Task: estimate the GGA-PBEsol result for a (110)-oriented surface of tetragonal Fe2CoMn (P4/mmm) (7.8-Å-thick slab).
Answer: net magnetic moment 2.09 μB/atom

Task: estimate the HSE result for rhombohedral MgAl2S2Se2 (R-3m) (-2.4% biaxial strain in the (0001) plane, indexed on the ordered cell).
Answer: calculated widest gap near the Fermi level 3.206 eV and calculated gap between filled and empty levels 3.206 eV

Q: What does GGA-PBEsol give for a (11-20)-oriented surface of rhombohedral GaAl4Sb5 (R3m) (8.7-Å-thick slab)?
A: The electron affinity is 4.21 eV.

Q: What does GGA-PBEsol give for a (111)-oriented surface of bcc indium metal (4.3-Å-thick slab)?
A: The surface energy is 0.57 J/m2.
As measured, In (I4/mmm) has a mean surface energy of 0.6 J/m².

Q: What does MACE-MPA-0+D3(BJ) (machine-learned potential) give for a Si_{Ga} center in a sheet of gallium(II) selenide (GaSe) (1 out of 18)?
A: The substitution energy is 0.76 eV.

Q: What does LDA give for a nanosheet of orthorhombic boron nitride (BN) (Fmm2) (3 ML) (remark: doubtful: it includes the strain energy of another functional's geometry)?
A: The cleavage energy is 0.15 J/m2.

Q: What does GGA-PBE give for a (111) surface slab of metallic rhodium (Rh) (thickness t ≈ 11 Å)?
A: The density of states within about 0.2 eV of the Fermi level is 1.578 states/eV per atom.

Task: estimate the r²SCAN result for hexagonal niobium(IV) selenide (NbSe2) (P63/mmc) (remark: doubtful: it includes the strain energy of another functional's geometry).
Answer: formation energy -0.96 eV/atom

Q: What does SCAN give for a (10-10)-oriented surface of wurtzite boron monophosphide (11.0-Å-thick slab) (remark: doubtful: it includes the strain energy of another functional's geometry)?
A: The surface energy is 1.63 J/m2.

Task: estimate the r²SCAN result for P substituting for O in cubic Ag2O (Pn-3m) (1 in 8).
Answer: lattice constant a 4.821 Å, mean distance from the doped site to its 4 nearest neighbours 2.288 Å and change in volume per atom 4.325 %

Q: What does LDA give for a sheet of Mo2ReS5Se (remark: doubtful: it includes the strain energy of another functional's geometry)?
A: The formation energy is -0.78 eV/atom.

Q: What does HSE give for monoclinic HfPtSSe3 (Pm)?
A: The calculated smallest direct gap is 1.154 eV.

Task: estimate the GGA-PBE result for the (001) surface of Na2CuInP2 (P-4m2) (14.2 Å film).
Answer: ionization energy 2.22 eV

Q: What does GGA-PBEsol give for a (10-10)-oriented surface of trigonal Ti3CN2 (P-3m1) (10.4-Å-thick slab)?
A: The mean distance to the nearest neighbour is 2.005 Å, the distance between the film's outermost nuclei is 9.140 Å and the shortest distance between two atoms is 1.885 Å.

Task: estimate the optB86b-vdW result for a (11-20)-oriented surface of hexagonal ThCu2 (P6/mmm) (10.8-Å-thick slab).
Answer: work function 3.86 eV

Q: What does r²SCAN give for orthorhombic CoNi3Si8 (Cmmm)?
A: The density of states within about 0.4 eV of the Fermi level is 0.171 states/eV per atom.